| Formula | Symmetry | System | Theory | Remark | Result |
|---|---|---|---|---|---|
| Al2HfPt4Sc | P-6m2, No. 187 | Hf-site Zr (Zr_Hf), 1 in 4 | SOGGA | - | DOS near EF (about ±0.4 eV) 0.489 states/eV per atom |
| Al2Co2Ti | I4/mmm, No. 139 | Ti-site Hf (Hf_Ti), 1 in 5 | WC | doubtful: the average over energy may be far from the value at the Fermi level itself, and can even change the other way | DOS near EF (about ±0.4 eV) 0.937 states/eV per atom; spin polarization near EF -30.89 % |
| MgZrRh | P4/nmm | (100) surface, 13.0 Å film | r2SCAN-L | doubtful: it includes the strain energy of another functional's geometry | surface energy per unit area 1.78 J/m^2 |
| CGaNb3 | Cmcm, No. 63 | neutral Nb vacancy defect (Vac_Nb) (15-fold site), 30-atom cell | hybrid DFT (HSE06) | - | DOS near EF (about ±0.4 eV) 0.383 states/eV per atom |